| crystal | system | theory | shortest bond from adsorbate N to surface Pt [Å] |
|---|---|---|---|
| N$_2$ adsorption complex on clean Pt(111) | undissociated, 0.94 molecules/nm² | vdW-DF2 | 2.07 |